First-principles data

Task: estimate the r2SCAN result for PbS2 (P63mc).
Answer: electron-phonon coupling λ with 0.1 electrons per atom in r2SCAN 1.08, logarithmic mean energy of the phonons that couple with 0.1 electrons per atom in r2SCAN 13.8 meV, superconducting temperature by anisotropic theory with 0.1 electrons per atom in r2SCAN 13.3 K and superconducting temperature with 0.1 electrons per atom in r2SCAN 13.1 K

Task: estimate the r2SCAN result for Rh3Zn4 (No. 148).
Answer: density 10.12 g/cm³, energy above competing phases -14 meV/atom, cohesive energy 3.60 eV/atom and states at Fermi level 0.37 per eV per atom

Task: estimate the vdW-DF3-opt2 result for CaRhBe (No. 129).
Answer: volume 18.3 Å³ per atom

Task: estimate the r2SCAN result for the pyrite-type PdSb2 (2 1 0) surface.
Answer: work function 4.71 eV

Task: estimate the r2SCAN+rVV10 result for the KSnAs (0001) surface (No. 186).
Answer: surface energy 0.53 J/m²

Task: estimate the r2SCAN+rVV10 result for the (114) surface of Pd5Cd2In (I4/mmm).
Answer: surface energy 1.47 J/m²

Task: estimate the r2SCAN+rVV10 result for Bi4GeTe7 (No. 164).
Answer: bulk modulus 32 GPa

Q: What does r2SCAN give for Hf2MoIr (No. 225)?
A: The energy of formation is -0.66 eV per atom.